Calculated properties

compound; space group; case; method; remark; computed minimum direct energy gap [eV]; experimental value
3R-MoSSe; -; -; PBE+D3(BJ); -; 1.652; -
Li3Cl2I; I4/mmm; (100) surface, 5.8 Å film; DFT-HSE06; doubtful: the cell's symmetry or starting geometry may have kept it from a lower structure; 3.490; -
rhombohedral PbBrI; R3m; atomically thin sheet, 3L; rev-vdW-DF2; -; 2.311; -
monoclinic BaSnS2; P2_1/c; -; DFT-PBEsol; -; 1.705; band gap = 2.4 eV (monoclinic)
orthorhombic Ga2Al2PN3; Fmm2; (110)-oriented surface, 7.2 Å slab; HSE06@PBE; -; 1.529; -
CdIn2Se4; I-42m; (101) surface, 5.2 Å film; PBE+D3; -; 1.600; bulk CdIn2Se4 (α, P-42m): smallest direct gap = 1.65 eV (thermoreflectance)
Al2GaP2As; Imm2; -; PBE0@PBE; -; 2.956; -
hexagonal TiSiC2; P6_3mc; (11-20)-oriented surface, 4.8 Å slab; DFT-PBE; doubtful: the gap is so narrow that the bands may be crossed or inverted; 0.307; -